DFT results

We ran MACE-MPA-0 (machine-learned potential) on BaSrZr2O6 in Pmm2 and found that its volume is 15.1 Å³ per atom. When β-TeO3 (-4.5% biaxial strain in (0001), no Poisson relaxation) is calculated with DFT-PBEsol, the lowest optical phonon at the zone centre (negative if imaginary) is 200.1 cm⁻¹, the mean electronic relative permittivity is 5.102 and the long-wavelength refractive index (mean over directions) is 2.259.